Calculated properties

Formula; System; Theory; Remark; net Bader charge of the copper atom in the ground state [e]; Bader charge of Cu with the core hole (hole charge included) [e]
bare Cu(100); "surface Cu atom (bonded to 8 Cu, and to Si of the adsorbate; level with the adsorbate-free surface's top heavy atom) beside reacted SiH2Cl2 (split into ClH2Si (on Cu) and Cl (on Cu)), coverage 0.99 per nm²"; r2SCAN on r2SCAN+rVV10 geometries; other products may be lower; -0.15; 0.37